First-principles data

r²SCAN+U gives BaCo$_2$O$_4$ (space group No. 46) a formation energy from the elements of -1.73 eV atom⁻¹.
an optimally tuned hybrid (PBE-based) gives RbNaO (space group No. 129) an optimally tuned α$_{SR}$ of 26.4 % and a mean-square spread of the Wannier orbital chosen for optimal tuning of 1.52 Å².